[r2SCAN+rVV10] Ag1 Se6 Sn3 (R3): DOS-weighted average of E − E_F over occupied Se 4p states = -2.88 eV
[r2SCAN+rVV10] Pa1 S1 Se2 (P2_1/m): DOS-weighted average of E − E_F over occupied S 3p states = -4.05 eV
[r2SCAN+rVV10] Bi4 Ca1 La3 (Pm-3m): DOS-weighted average of E − E_F over occupied Bi 6p states = -1.17 eV
[r2SCAN+rVV10] YbPdBi (F-43m): DOS-weighted average of E − E_F over occupied Bi 6s states = -10.85 eV, bismuth 6p occupation number per atom = 3.5, DOS-weighted average of E − E_F over occupied Bi 6p states = -2.39 eV